{"compound": "CaCoRuSi2(100)", "space_group": "#119", "system": "10.0 Å thick film", "method": "PET-OMat-S (machine-learned potential)", "surface formation energy [J/m²]": 1.8}
{"compound": "BaIr2RhGa4", "space_group": "R-3m", "system": "Co substituting for Ir, 1 in 8", "method": "r2SCAN", "energy of substitution [eV]": 1.2}
{"compound": "CaLaIrCu", "space_group": "Amm2", "method": "PBEsol", "atomic volume [Å³/atom]": 23}
{"compound": "N2Zr3(11-20)", "space_group": "#160", "system": "8.0 Å thick film", "method": "LDA", "electronic density of states near the Fermi level (within about 0.2 eV) [states/eV per atom]": 0.806}